Calculated properties

| Formula | Space group | Case | Method | Remark | Result |
|---|---|---|---|---|---|
| hydroxylated hexagonal La2O3(0001), with 10.0 OH per nm² | - | O atom (in C2H3O2; bonded to C, and to La of the surface; accepting an H bond from O) of the adsorbed product of the step OH* + AcOH → OAc* + H2O, coverage 0.83 per nm² | r2SCAN ΔSCF on r2SCAN+rVV10 geometries | its lab check passed, but had no case like this; one of several forms of this termination; the surface is metastable, as it has a lower form; the substrate's O line converged slowly; the product may have lower forms; a little less sure, as it converged slowly | O 1s relative binding energy (substrate line set to zero) 3.62 eV; final-state relaxation term in BE(O 1s) − BE(substrate O 1s) 1.51 eV |
| threefold-coordinated C atom with one dangling bond and three Si neighbours, near the interface between SiO2 and the polar (0001) and (000-1) faces of 4H-SiC (model no. 3) | - | 0.7 Å into the 4H-SiC from interface 2, the C face, (000-1), of 4H-SiC against SiO2, total charge 0, reaction: C• + H2 → C-H + H | LC-ωPBE | one path at one site in one model; the same calculation in HSE06 missed its lab check | relative energy of the initial state (zero: separated neutral dangling bond and H2 gas molecule) 0.16 eV; transition-state energy relative to the isolated neutral dangling bond and gas-phase H2 0.52 eV; energy of the final state with respect to the neutral dangling bond plus free H2 0.13 eV; reaction energy from isolated reactants to isolated products -0.03 eV |
| AlSb (F-43m) with 6.25% of the Sb atoms replaced by Te (1.1×10²¹ cm⁻³) | - | periodic array of neutral dopants, at the undoped r2SCAN+rVV10 lattice, no spin-orbit coupling | HSE06 on r2SCAN geometries | this method missed its lab check; the sampled k-points may miss some valleys | EF relative to the VB edge 2.003 eV; electron conductivity effective mass 0.389 m0; intraband plasma frequency 1.95 eV |
| gas-phase dissociative ionization e⁻ + HfCp(NH2)2 → HfCp(NH2)⁺ + NH2 + 2 e⁻ | - | - | CCSD(T)//ωB97X-D3(BJ) | not checked against measurements | Eth (thermochemical, 0 K) 10.40 eV |
| reaction in water in which HF, acting with HCl, cleaves the Si–N bond of a Si(CH3)(OH)2-NHSiH3 cluster used to model SiCN | - | 3 further explicit waters, etchant at 1 mol/L, its parts already together, associative path | LC-ωPBE-D3(BJ)/SMD//B3LYP-D4 | this method missed its lab check; the change with temperature is unreliable; ωB97M-V's Si-N barriers are far below those from measured etch rates | common logarithm of the transition-state theory (TST) rate per bond per second with 1 molar pre-associated etchant at 80 °C 7.1 |
| C2H2 adsorbed on Al-terminated NiAl(100) | - | - | optB88-vdW//rev-vdW-DF2 | the same calculation in rev-vdW-DF2 missed its lab check on binding energies | ΔG of adsorption at 200 °C and a pressure of 10 Pa, harmonic adsorbate model -1.91 eV; ΔG of adsorption at 300 °C and a pressure of 10 Pa, harmonic adsorbate model -1.65 eV; ΔG of adsorption at 400 °C and a pressure of 10 Pa, harmonic adsorbate model -1.40 eV |
| Si(111) with one Cl on each top Si atom | - | etch step (*Si)3SiCl + F(g) → Si-F-Si, with the radical bridging the two atoms whose bond has parted (F• breaking the Si-Si back bond), 1.15 nm² cell | r2SCAN+rVV10 | not checked against measurements; the gas has taken charge in one state, which semilocal DFT tends to put too low | adsorption energy before reaction (negative if bound) -0.50 eV |
| loss of N(CH3)3 from surface-bound AlH2(N(CH3)3), giving AlH2* + N(CH3)3*, on Al/Ru-terminated RuAl(110) | - | - | RPBE//rev-vdW-DF2 | - | energy barrier for the surface reaction from the adsorbed initial state 1.91 eV |
| reaction Ru(cymene)(chd)* → Ru(chd)* + cymene* on Ru(0001) precovered with 5.7 NH per nm² | - | 1.59 nm² cell, chd: 1,3-cyclohexadiene, cymene: p-cymene | harmonic transition-state theory on optB88-vdW//rev-vdW-DF2 | the same calculation in rev-vdW-DF2 missed its lab check on clean surfaces' barriers; the path may rise further; only an estimate, as no saddle converged; may be too fast, as any rise to the separated fragments isn't counted | log10 of the forward rate constant in s⁻¹ at 200 °C 1.1; log10 of the forward rate constant in s⁻¹ at 300 °C 3.0; log10 of the forward rate constant in s⁻¹ at 400 °C 4.3 |
| MgO | Fm-3m | Ni on Mg's site, net spin 0 μB at charge +2 and 1 μB at charge +1 | DD-r2SCAN | - | (2+/+) thermodynamic transition level above the valence band edge 1.03 eV; (2+/+) thermodynamic transition level below the conduction band edge 7.59 eV |
| Ba- and W-codoped o-HfO2 (Pca2₁), Ba at 3.12% and W at 3.12% of the cation sublattice | - | stress-free, one quasi-random Hf30BaWO64 cell, lowest unconstrained path found for polarization reversal in 32 formula units | r2SCAN meta-GGA | not checked against measurements | ΔEsw (switching barrier) 42.8 meV per formula unit |
| hydroxylated α-Al2O3(0001), with 15.3 bridging OH per nm² | - | reaction O-H* + O-In(OH)2* → (O)2In(OH)* + H2O (condensation; following O-H* + InMe3 → O-InMe2* + CH4 and then O-InMe2* + H2O → O-InMe(OH)* + CH4 and then O-InMe(OH)* + H2O → O-In(OH)2* + CH4; the grafted In is bonded to one O and two OH of the surface), 1.37 nm² cell | rev-vdW-DF2//r2SCAN+rVV10 | not checked against measurements | ΔE_rxn (to separated products) 1.25 eV; reaction energy, separated-product limit, at the best site found 1.00 eV; ΔE to the adsorbed products (before desorption) 0.61 eV; desorption energy of the gas-phase product 0.64 eV |
| monoclinic hafnium oxide | - | pair made of a substitutional Sr impurity at the Hf site and a substitutional C impurity at the O site, charge -1, spin 1/2, on the O site with 3 Hf at a mean 2.08 Å, about C1 symmetry, nucleus: Sr with 6 O at 2.27 to 2.48 Å, part of the defect, 2.86 Å from the atom with the most spin | DD-PBE0 on HSE06 geometries | - | CQ(⁸⁷Sr) 70.1 MHz; integrated spin magnetization in the atom's Voronoi volume 0.003 electrons |
| a-SiO2/a-InGaZnO4 stack (model 2) | - | O atom (bonded to 2 Si at 1.72 to 1.73 Å and 1 In at 2.19 Å; 4.6 Å from the defect's centre; 0.3 Å into the amorphous SiO2 from the interface) at an O vacancy (charge +2; 2.9 Å into the amorphous SiO2 from the interface) in a stack | HSE06 ΔSCF | atoms' shifts narrowly missed their lab check; one small model of the interface; includes a wider rearrangement of the stack; atoms move off their sites; includes this model's interface dipole; not converged with the cell's size | O 1s core-level shift with respect to the mean binding energy in the interior of a-InGaZnO4 without the defect 3.55 eV |
| a-Ga2O3 | - | Ga atom (bonded to 5 O; 2.70 Å from the defect) at interstitial H (charge +1; as a hydroxyl; nearest metals Ga at 2.4 Å, Ga at 2.4 Å, Ga at 2.5 Å, Ga at 2.5 Å and Ga at 2.6 Å) | HSE06 on r2SCAN geometries | such values missed their lab check; a learned potential made the glass | ⁷¹Ga quadrupole coupling constant (C_Q) -7.1 MHz |
| six-coordinate site of α-AlF3(01-12) | - | reaction Al* + 3 F* + C2H6(g) → Al vacancy + AlF2(C2H5)(g) + HF(g) at a top Al atom (originally bonded to 6 F), 1.92 nm² cell | ωB97M-V//r2SCAN+rVV10 | r2SCAN+rVV10 missed its lab check on which materials etch | net reaction energy per atom removed 7.32 eV |